First-principles data

We ran r²SCAN on SrCa2Mg2 (P4/mbm) and found that its (ρλ)_max (worst transport axis) is 25.8 ×10⁻¹⁶ Ω m².
When TiCuSiP (P4/nmm) is calculated with r²SCAN, the (ρλ)_max (worst transport axis) is 40.9 ×10⁻¹⁶ Ω m².
When MgZrPt6 (P4/mmm) is calculated with r²SCAN, the (ρλ)_max (worst transport axis) is 13.8 ×10⁻¹⁶ Ω m².
When SrRh3Sn2 (P6/mmm) is calculated with r²SCAN, the (ρλ)_max (worst transport axis) is 45.4 ×10⁻¹⁶ Ω m².
When Ba4NiFe3O12 (R-3m) is calculated with r2SCAN+U, the (ρλ)_max (worst transport axis) is 142 ×10⁻¹⁶ Ω m² and the spin polarisation of the current is 100 %.
When CuAuZn3 (Cmcm) is calculated with r²SCAN, the (ρλ)_max (worst transport axis) is 9.75 ×10⁻¹⁶ Ω m².
When MgIn6Bi (C2/m) is calculated with r²SCAN, the (ρλ)_max (worst transport axis) is 27.5 ×10⁻¹⁶ Ω m².
When HfTi2Au6 (C2/m) is calculated with r²SCAN, the (ρλ)_max (worst transport axis) is 29.2 ×10⁻¹⁶ Ω m².
When Ti11Sb5 (I422) is calculated with r²SCAN, the (ρλ)_max (worst transport axis) is 36.6 ×10⁻¹⁶ Ω m².
We ran r²SCAN on Mg2Rh4Zn3 (C2/m) and found that its (ρλ)_max (worst transport axis) is 16.5 ×10⁻¹⁶ Ω m².
When Mo2RhIr (Pmm2) is calculated with r²SCAN, the (ρλ)_max (worst transport axis) is 7.85 ×10⁻¹⁶ Ω m².
We ran r²SCAN on Y2GaSn (P2_1/m) and found that its (ρλ)_max (worst transport axis) is 54.5 ×10⁻¹⁶ Ω m².
We ran r²SCAN on Sc6Ni5Cu (Cmmm) and found that its (ρλ)_max (worst transport axis) is 9.04 ×10⁻¹⁶ Ω m².
When Ag5S2F2 (C2/m) is calculated with r²SCAN, the (ρλ)_max (worst transport axis) is 173 ×10⁻¹⁶ Ω m².
When Pt2Cu3Zn (Cmmm) is calculated with r²SCAN, the (ρλ)_max (worst transport axis) is 12.5 ×10⁻¹⁶ Ω m².
When CaY5 (P-62m) is calculated with r²SCAN, the (ρλ)_max (worst transport axis) is 95.2 ×10⁻¹⁶ Ω m².